Relaxed structures from a DFT study of O on F's site next to a vacancy of F in CaF2 (Fm-3m)

They can include metastable forms and reference structures, such as a clean host or a free molecule. Learned potentials proposed many of the starting structures, and made any amorphous part.

A periodic cell (Ca40F78O, charge -1, net moment 1 μB), relaxed in r2SCAN:
119
Lattice="-5.4383 8.1575 8.1575 -8.1575 8.1575 -5.4383 -8.1575 -5.4383 8.1575" pbc="T T T"
F -6.797 6.798 -4.081
F -6.796 4.076 -1.359
F -4.08 4.08 -1.362
F -9.468 6.794 -1.365
F -6.779 6.794 -1.364
F -9.507 9.516 -1.363
Ca -8.155 2.699 0.019
Ca -2.696 2.723 -0.02
Ca -10.873 5.434 -0.001
Ca -5.432 5.437 -0.001
Ca -8.152 8.155 -0.005
Ca -10.891 10.861 -0.005
F -4.057 1.375 1.336
F -9.523 9.508 1.348
F -6.776 1.361 1.358
F -1.343 1.367 1.356
F -12.213 4.056 1.376
F -9.502 4.078 1.365
F -6.792 4.083 1.356
F -4.068 4.087 1.352
F -12.242 6.775 1.352
F -9.517 6.799 1.356
F -6.8 6.79 1.353
F -12.235 9.526 1.354
F -12.246 12.239 1.357
Ca -2.709 0.001 2.71
Ca -10.855 2.698 2.724
Ca -5.432 2.723 2.712
Ca -13.588 5.431 2.718
Ca -8.157 5.444 2.719
Ca -10.901 8.155 2.697
Ca -13.609 10.857 2.703
Ca -8.074 -0.082 2.818
F -4.063 1.364 4.046
O -6.798 -1.359 4.125
F -3.961 -1.357 4.071
F -12.24 1.355 4.081
F -9.515 1.361 4.105
F -6.791 1.475 4.075
F -14.944 4.073 4.084
F -12.219 4.066 4.093
F -9.512 4.085 4.078
F -6.797 4.125 4.078
F -4.078 4.068 4.08
F -14.954 6.798 4.103
F -12.233 6.795 4.07
F -9.519 6.803 4.07
F -6.8 6.81 4.078
F -14.968 9.528 4.089
F -12.248 9.514 4.077
F -9.538 9.515 4.068
F -14.961 12.24 4.081
F -12.259 12.229 4.073
F -14.945 14.96 4.071
Ca -5.494 -0.057 5.346
Ca -10.875 0.004 5.442
Ca -13.588 2.719 5.439
Ca -8.158 2.722 5.442
Ca -16.31 5.44 5.439
Ca -10.873 5.444 5.435
Ca -5.445 5.439 5.441
Ca -13.601 8.159 5.435
Ca -8.151 8.174 5.43
Ca -16.333 10.895 5.448
Ca -10.886 10.875 5.433
Ca -13.594 13.592 5.435
F -6.775 -4.072 6.798
F -9.509 -1.334 6.8
F -12.236 1.368 6.807
F -9.533 1.384 6.821
F -6.82 1.352 6.798
F -14.951 4.076 6.792
F -12.235 4.084 6.801
F -9.522 4.096 6.8
F -6.805 4.08 6.805
F -17.671 6.792 6.805
F -14.955 6.798 6.805
F -12.236 6.802 6.761
F -9.514 6.808 6.789
F -6.801 6.797 6.797
F -17.669 9.509 6.813
F -14.957 9.516 6.801
F -12.241 9.518 6.794
F -9.521 9.528 6.783
F -17.674 12.234 6.822
F -14.947 12.23 6.802
Ca -8.155 -5.417 8.139
Ca -8.164 0.009 8.164
Ca -10.878 2.744 8.183
Ca -13.592 5.444 8.163
Ca -8.175 5.446 8.175
Ca -16.299 8.152 8.18
Ca -10.875 8.16 8.157
Ca -19.03 10.874 8.161
F -12.234 6.802 9.43
F -9.518 -1.356 9.527
F -12.239 1.358 9.521
F -9.531 1.368 9.542
F -14.966 4.067 9.503
F -12.256 4.083 9.523
F -9.517 4.086 9.524
F -17.688 6.79 9.515
F -14.958 6.778 9.522
F -9.515 6.821 9.514
F -20.398 9.519 9.519
F -17.676 9.501 9.529
F -14.953 9.514 9.523
Ca -10.874 -0.004 10.887
Ca -13.596 2.717 10.876
Ca -16.327 5.437 10.872
Ca -19.044 8.153 10.876
Ca -10.958 5.523 10.975
F -12.236 1.315 12.24
F -12.241 3.965 12.236
F -14.973 4.074 12.207
F -17.726 6.798 12.237
F -15.073 6.796 12.234
Ca -13.54 5.497 13.505
F -14.962 4.073 14.948
